Calculated properties

compound; space group; case; theory; result
AgCu3I4; I-42m; -; HSE06 with spin-orbit coupling; calculated VBM–CBM gap 2.28 eV
Cd2SiS4; Pnma; -; r2SCAN+rVV10; "shallow-donor binding energy in the hydrogenic effective-mass approximation 24.0 meV; effective donor Bohr radius a_D 23.4 angstrom; static permittivity ε_s in the screened Coulomb potential of a point charge 12.8"
(111) ScGa3Al2 surface; P-4m2; -; DFT (r2SCAN); WF 4.05 eV
Co4P3S; Pm; -; r2SCAN+rVV10; "crystal density 6.48 g/cm^3; E_hull (compound itself excluded from the hull) 124 meV atom⁻¹; cohesive energy E_c 4.63 eV atom⁻¹; total density of states (TDOS) at E_F 0.31 per eV per atom"
Zn2In4Se7S; R3m; -; DFT (r2SCAN); compression modulus 65 GPa
Ce11BiO24; P-3m1; (0001) surface, on: anion; DFT (r2SCAN); H adsorption energy at an anion site -2.25 eV
HgSn12Se24; R-3; -; DFT (PBEsol); E_f -0.32 eV atom⁻¹
GaAlGeO5; Pnma; As on Ge's site; the study of a defect in HSE06 (with r2SCAN's lattice and size correction); "arsenic donor binding energy below the conduction band edge with the HSE06 hybrid functional 0.89 eV; defect acceptor ionization energy E_A − E_V calculated with HSE06 3.39 eV; deepest defect level from the nearest band edge (HSE06) 0.89 eV"
(011) CaTe2O5 surface; P2_1/c; -; DFT (r2SCAN); surface formation energy 0.41 J m-2
thortveitite-type Sc2Si2O7; -; F substituting for O (FO); r2SCAN, against HSE06's band edges; "donor level below the CBM 1.32 eV; acceptor charge transition level referenced to the VBM 5.07 eV; depth of the deepest F level 1.32 eV"
(100) Rb2LiY4CuTa8O28 surface; C2; -; HSE06, as a correction to r2SCAN; "HSE06 E_vac − E_VBM at the most stable surface 3.81 eV; electron affinity (EA) from the HSE06 hybrid functional 0.56 eV"
BiAsS4; P2_1; -; r2SCAN+rVV10; "modulus of elasticity in shear 10 GPa; E-modulus 27 GPa"
Y3Nb6C8; P-31m; -; DFT (r2SCAN); "crystal density 6.76 g/cm^3; cohesive energy E_c 7.13 eV atom⁻¹; total density of states (TDOS) at E_F 0.281 per eV per atom"
CsLa8Au2Ge2As5Te2; R3m; -; r2SCAN+rVV10; average volume per atom 30.0 Å³ per atom
Mg6Ni3Zn2InSb3Te6; P3m1; -; DFT (r2SCAN); E_f -0.63 eV atom⁻¹
La2HfTe4S; Pbam; -; r2SCAN+rVV10; magnetic moment 0.00 μ_B/atom